r²SCAN-D4//ωB97X-D3(BJ) predicts that electron-impact ion-pair formation of Ti⁺ and Br⁻ from gas-phase TiBr (remark: not checked against measurements) has a thermochemical threshold Eth(0 K) of 7.32 eV.
B2GP-PLYP-D3(BJ)//ωB97X-D3(BJ) predicts that the gas-phase ion-pair formation e⁻ + HfI(NMe2)3 → HfI(NMe2)2⁺ + NMe2⁻ + e⁻ (remark: not checked against measurements) has a thermochemical threshold Eth(0 K) of 9.76 eV.
CCSD(T)//ωB97X-D3(BJ) gives the gas-phase dissociative electron attachment e⁻ + YMe3 → YMe2 + CH3⁻ (remark: not checked against measurements) a thermochemical threshold Eth(0 K) of 2.76 eV.
r²SCAN-D4//ωB97X-D3(BJ) gives the reaction InCl₂(OSiH₃)(g) + e⁻ → InCl₂(g) + SiH₃O⁻(g) (remark: not checked against measurements) a thermochemical threshold Eth(0 K) of 0.34 eV.
r²SCAN-D4//ωB97X-D3(BJ) gives the gas-phase dissociative ionization e⁻ + IrCp(CO)(PH3) → IrCp(CO)⁺ + PH3 + 2 e⁻ (remark: not checked against measurements) a thermochemical threshold Eth(0 K) of 9.53 eV.
PBE0-D3(BJ)//ωB97X-D3(BJ) gives the gas-phase dissociative ionization e⁻ + Hf(NMe2)(OEt) → Hf(NMe2)⁺ + OEt + 2 e⁻ (remark: not checked against measurements; a structure keeps a stray imaginary mode) a thermochemical threshold Eth(0 K) of 10.85 eV.
r²SCAN-D4//ωB97X-D3(BJ) gives the gas-phase DEA reaction SiH₂F₂ + e⁻ → SiH₂F + F⁻ (remark: not checked against measurements) a thermochemical threshold Eth(0 K) of 3.36 eV.
PBE0-D3(BJ)//ωB97X-D3(BJ) gives the gas-phase electron-impact dissociative ionization e + SiOBr → SiBr⁺ + O + 2e (remark: not checked against measurements) a thermochemical threshold Eth(0 K) of 12.88 eV.
PBE0-D3(BJ)//ωB97X-D3(BJ) gives the gas-phase ion-pair formation e⁻ + NEt2 → NEt⁺ (rearranged) + C2H5⁻ + e⁻ (parent molecule: diethylaminyl radical) (remark: not checked against measurements) a thermochemical threshold Eth(0 K) of 10.36 eV.
ωB97M-V//ωB97X-D3(BJ) gives the gas-phase dissociative ionization e⁻ + Mo(iPrCp)2H → Mo(iPrCp)2 + H⁺ + 2 e⁻ (remark: not checked against measurements) a thermochemical threshold Eth(0 K) of 16.08 eV.
PBE0-D3(BJ)//ωB97X-D3(BJ) gives the gas-phase dissociative electron attachment e⁻ + RuMe(CO) → Ru(CO)⁻ + CH3 (remark: not checked against measurements) a thermochemical threshold Eth(0 K) of 1.25 eV.
B2GP-PLYP-D3(BJ)//ωB97X-D3(BJ) predicts that the ionizing electron–SnF₄(C₂H₄) collision in the gas phase that yields the SnF₄ cation, a neutral C₂H₄ fragment and 2 free electrons (remark: not checked against measurements) has a thermochemical threshold Eth(0 K) of 14.59 eV.
r²SCAN-D4//ωB97X-D3(BJ) gives the gas-phase dissociative electron attachment e⁻ + BMe2(SiCl3) → BMe(SiCl3) + CH3⁻ (remark: not checked against measurements) a thermochemical threshold Eth(0 K) of 4.16 eV.
B2GP-PLYP-D3(BJ)//ωB97X-D3(BJ) gives the gas-phase dissociative electron attachment e⁻ + V(O)Me2 → V(O)Me + CH3⁻ (remark: not checked against measurements) a thermochemical threshold Eth(0 K) of 2.68 eV.
ωB97M-V//ωB97X-D3(BJ) gives the gas-phase dissociative ionization e⁻ + TiCp2Me → TiCp2⁺ + CH3 + 2 e⁻ (remark: not checked against measurements) a thermochemical threshold Eth(0 K) of 7.92 eV.
B2GP-PLYP-D3(BJ)//ωB97X-D3(BJ) gives the gas-phase DEA reaction Mg(CF₃)Cl + e⁻ → Mg(CF₃) + Cl⁻ (remark: not checked against measurements) a thermochemical threshold Eth(0 K) of 1.15 eV.
r²SCAN-D4//ωB97X-D3(BJ) gives the gas-phase electron-impact dissociative ionization e + WH₂F₂ → WH₂F⁺ + F + 2e (remark: not checked against measurements; a ground state's spin is unsure) a thermochemical threshold Eth(0 K) of 14.39 eV.
PBE0-D3(BJ)//ωB97X-D3(BJ) gives F atom loss on electron ionization of gaseous RuH₂F leaving a rearranged RuH₂⁺ cation and 2 free electrons (remark: not checked against measurements; a species has a lower, rearranged form) a thermochemical threshold Eth(0 K) of 11.51 eV.
r²SCAN-D4//ωB97X-D3(BJ) gives the gas-phase dissociative ionization e⁻ + Et2O → CH3CH2OCH2 + CH3⁺ + 2 e⁻ (parent molecule: diethyl ether) a thermochemical threshold Eth(0 K) of 13.48 eV.
ωB97M-V//ωB97X-D3(BJ) gives the gas-phase dissociative electron attachment e⁻ + InMe2(AsH3) → InMe(AsH3) + CH3⁻ (remark: not checked against measurements) a thermochemical threshold Eth(0 K) of 1.11 eV.
PBE0-D3(BJ)//ωB97X-D3(BJ) gives the gas-phase dissociative electron attachment e⁻ + InMe3(OH2) → InMe2(OH2)⁻ (as loosely held pieces) + CH3 (remark: not checked against measurements) a thermochemical threshold Eth(0 K) of 1.36 eV.
PBE0-D3(BJ)//ωB97X-D3(BJ) predicts that the gas-phase dissociative electron attachment e⁻ + ZnEt(NH2) → ZnEt⁻ + NH2 (remark: not checked against measurements) has a thermochemical threshold Eth(0 K) of 2.72 eV.
ωB97M-V//ωB97X-D3(BJ) predicts that the gas-phase ion-pair formation e⁻ + GeH2(OMe)2 → GeH(OMe)2⁺ + H⁻ + e⁻ (remark: not checked against measurements) has a thermochemical threshold Eth(0 K) of 9.75 eV.
PBE0-D3(BJ)//ωB97X-D3(BJ) gives the gas-phase ion-pair formation e⁻ + SH(OiPr) → SH⁻ + OiPr⁺ (rearranged) + e⁻ (remark: not checked against measurements) a thermochemical threshold Eth(0 K) of 5.95 eV.
r²SCAN-D4//ωB97X-D3(BJ) predicts that the gas-phase ion-pair formation e⁻ + AlH2(SMe) → AlH2⁺ + SMe⁻ + e⁻ (remark: not checked against measurements) has a thermochemical threshold Eth(0 K) of 9.32 eV.
CCSD(T)//ωB97X-D3(BJ) gives the gas-phase dissociative ionization e⁻ + Ta(O)Me2 → TaMe2⁺ + O + 2 e⁻ (remark: not checked against measurements) a thermochemical threshold Eth(0 K) of 15.02 eV.
CCSD(T)//ωB97X-D3(BJ) predicts that the process CHFCl(g) + e⁻ → CHF(g) + Cl⁺(g) + 2e⁻ (remark: not checked against measurements) has a thermochemical threshold Eth(0 K) of 16.26 eV.
r²SCAN-D4//ωB97X-D3(BJ) gives the gas-phase dissociative ionization e⁻ + Zr(NMe2)2 → Zr(NMe2)⁺ (rearranged) + NMe2 + 2 e⁻ (remark: not checked against measurements; a ground state's spin is unsure) a thermochemical threshold Eth(0 K) of 9.32 eV.
r²SCAN-D4//ωB97X-D3(BJ) gives the reaction TiF₄(C₂H₄)(g) + e⁻ → TiF₃(C₂H₄)⁻(g) + F(g) (remark: not checked against measurements) a thermochemical threshold Eth(0 K) of 3.52 eV.
PBE0-D3(BJ)//ωB97X-D3(BJ) gives the reaction SiFClI₂(g) + e⁻ → SiClI₂⁻(g) + F(g) (remark: not checked against measurements) a thermochemical threshold Eth(0 K) of 2.97 eV.
B2GP-PLYP-D3(BJ)//ωB97X-D3(BJ) gives the gas-phase dissociative ionization e⁻ + ZnMePh → ZnPh⁺ + CH3 + 2 e⁻ (remark: not checked against measurements) a thermochemical threshold Eth(0 K) of 10.13 eV.
ωB97M-V//ωB97X-D3(BJ) gives the gas-phase dissociative electron attachment e⁻ + ZnMe(CH2SiMe3) → ZnMe⁻ + CH2SiMe3 (remark: not checked against measurements) a thermochemical threshold Eth(0 K) of 2.40 eV.